According to DFT (r2SCAN), an O atom (bonded to 2 In and 1 Ga; 3.49 Å from the defect) at an O vacancy holding one H (charge -1; as H on metal; the missing O was bonded to 3 In; nearest metals In at 1.6 Å, In at 1.9 Å, In at 2.1 Å, Zn at 3.0 Å and Zn at 3.3 Å) in a-InGaZnO₄ at a low density of 4.75 g/cm³ (remark: such values missed their lab check; a learned potential made the glass; it may ionize in a larger cell; metals trap two of the electrons, and in HSE06 such forms are almost never as stable as charge +1) has a ¹⁷O quadrupolar coupling constant C_Q of 3.34 MHz and an electric-field-gradient (EFG) asymmetry η of 0.72.